Calculated properties

With PBEsol at r2SCAN's lattice, we obtain for Al on Y's site next to F on O's site in cubic Y2O3 (Ia-3) (charge +1, C1 symmetry) an average Al–O bond length over 4 bonds to the defect Al of 1.881 Å and an average F–Y bond length over 3 bonds to the defect F of 2.287 Å.
Calculations on Al on Zn's site next to Mg on Zn's site in wurtzite ZnO (P63mc) (charge +1, Cs symmetry) with RPBE at r2SCAN's lattice yield an average Al–O bond length over 4 bonds to the defect Al of 1.791 Å and an average Mg–O bond length over 4 bonds to the defect Mg of 1.958 Å.